First-principles data

revPBE gives Al$_4$SbAsBi$_2$ (P-4m2) (superlattice, 1/1 stacking) an orientationally averaged effective hole mass (harmonic average) of 0.093 m0.